| compound | system | functional | remark | core-level O 1s binding energy (from the vacuum level of the adsorbate-free surface, calibrated to one measured line) [eV] | core-level O 1s binding-energy shift (relative to the substrate's own line) [eV] | initial-state part of the O 1s shift (relative to the substrate's own line) [eV] | final-state (screening) part of the O 1s shift (relative to the substrate's own line) [eV] |
|---|---|---|---|---|---|---|---|
| hydroxylated monoclinic HfO2(-111), with 2.3 terminal OH and 2.3 bridging OH per nm² | surface O atom (bonded to 2 H and Hf; donating an H bond to O; 0.1 Å above the adsorbate-free surface's top heavy atom) beside reacted SF4 (split into F3S (on O) and F (on Hf)), coverage 0.76 per nm² | r²SCAN ΔSCF on r²SCAN+rVV10 geometries | its lab check passed, but had no case like this; other products may be lower | 538.94 | 3.74 | 1.83 | 1.91 |
| α-cristobalite SiO2(101) slab with single (Q3) silanols at a coverage of 4.9 nm⁻² | surface O atom (bonded to Si, and to Mn of the adsorbate; 0.2 Å below the adsorbate-free surface's top heavy atom) beside the adsorbed product of the step O-H* + Mn(MeCp)(CO)3 → O-Mn(CO)3* + MeCpH, adsorbed at an areal density of 0.61/nm² | r²SCAN ΔSCF on r²SCAN+rVV10 geometries | its lab check passed, but had no case like this; the product may have lower forms | 536.27 | -1.70 | -0.82 | -0.88 |